Computed values

With r2SCAN, we obtain for AuIn5Y6 (Cmmm, #65) a width of the energy range where the principal components of Re ε differ in sign of 0.00 eV and an interband ε_2 averaged over 800–2500 nm of 29.

Calculations on Au4Bi2GaSb (P2/m, #10) with r2SCAN yield a width of the energy range where the principal components of Re ε differ in sign of 0.00 eV and an interband ε_2 averaged over 800–2500 nm of 68.

Calculations on Pd2SiSm (Pnma, #62) with r2SCAN yield a width of the energy range where the principal components of Re ε differ in sign of 0.00 eV and an interband ε_2 averaged over 800–2500 nm of 32.

With r2SCAN, we obtain for Pd8Ge2Si (C2/m) a width of the energy range where the principal components of Re ε differ in sign of 0.00 eV and an interband ε_2 averaged over 800–2500 nm of 25.

Calculations on CuPtRh6 (C2/m, #12) with r2SCAN yield a width of the energy range where the principal components of Re ε differ in sign of 0.00 eV and an interband ε_2 averaged over 800–2500 nm of 135.

Calculations on VAu3 (P4/mmm) with r2SCAN yield a width of the energy range where the principal components of Re ε differ in sign of 0.00 eV and an interband ε_2 averaged over 800–2500 nm of 37.

With r2SCAN, we obtain for Cu2Ge (P-62m, #189) a width of the energy range where the principal components of Re ε differ in sign of 0.00 eV and an interband ε_2 averaged over 800–2500 nm of 44.

With r2SCAN, we obtain for AlAu6Mg8 (R-3, #148) a width of the energy range where the principal components of Re ε differ in sign of 0.00 eV and an interband ε_2 averaged over 800–2500 nm of 27.

Calculations on CaNi3Sc2 (P4/mmm, #123) with r2SCAN yield a width of the energy range where the principal components of Re ε differ in sign of 0.00 eV and an interband ε_2 averaged over 800–2500 nm of 24.

With r2SCAN, we obtain for Au4Ca3Ga7 (C2/m, #12) a width of the energy range where the principal components of Re ε differ in sign of 0.00 eV and an interband ε_2 averaged over 800–2500 nm of 59.

With r2SCAN, we obtain for La2Cu3Ga (Fmmm) a width of the energy range where the principal components of Re ε differ in sign of 0.00 eV and an interband ε_2 averaged over 800–2500 nm of 48.

With r2SCAN, we obtain for Ag3AuIn4Sr2 (P-4m2, #115) a width of the energy range where the principal components of Re ε differ in sign of 0.00 eV and an interband ε_2 averaged over 800–2500 nm of 36.

With r2SCAN, we obtain for CN4Ti8 (P-4m2, #115) a width of the energy range where the principal components of Re ε differ in sign of 0.00 eV and an interband ε_2 averaged over 800–2500 nm of 39.

With r2SCAN, we obtain for La2MgIr3Ge4 (P-4m2) a width of the energy range where the principal components of Re ε differ in sign of 0.00 eV and an interband ε_2 averaged over 800–2500 nm of 37.

With r2SCAN, we obtain for Mg3Pt2Y4 (P2/m, #10) a width of the energy range where the principal components of Re ε differ in sign of 0.00 eV and an interband ε_2 averaged over 800–2500 nm of 37.

Calculations on Cu4Sc5Zn (P4/mmm, #123) with r2SCAN yield a width of the energy range where the principal components of Re ε differ in sign of 0.00 eV and an interband ε_2 averaged over 800–2500 nm of 21.

With r2SCAN, we obtain for Ba2Zn3Ga (Fmmm) a width of the energy range where the principal components of Re ε differ in sign of 0.00 eV and an interband ε_2 averaged over 800–2500 nm of 35.

With r2SCAN, we obtain for Ag2Cu3Zn4 (C2/m, #12) a width of the energy range where the principal components of Re ε differ in sign of 0.00 eV and an interband ε_2 averaged over 800–2500 nm of 7.8.

Calculations on Ca2RuGa6 (P-3m1) with r2SCAN yield a width of the energy range where the principal components of Re ε differ in sign of 0.00 eV and an interband ε_2 averaged over 800–2500 nm of 59.

Calculations on AlAu4Ca2Zn3 (P-4m2, #115) with r2SCAN yield a width of the energy range where the principal components of Re ε differ in sign of 0.00 eV and an interband ε_2 averaged over 800–2500 nm of 53.

With r2SCAN, we obtain for Mg2Ni2Y5 (Cmce, #64) a width of the energy range where the principal components of Re ε differ in sign of 0.00 eV and an interband ε_2 averaged over 800–2500 nm of 41.

With r2SCAN, we obtain for Y3AuZn8 (R3m) a width of the energy range where the principal components of Re ε differ in sign of 0.00 eV and an interband ε_2 averaged over 800–2500 nm of 57.

With r2SCAN, we obtain for WPd2Cu (R3m) a width of the energy range where the principal components of Re ε differ in sign of 0.00 eV and an interband ε_2 averaged over 800–2500 nm of 47.

Calculations on AuB5Rh8 (C2/m, #12) with r2SCAN yield a width of the energy range where the principal components of Re ε differ in sign of 0.00 eV and an interband ε_2 averaged over 800–2500 nm of 36.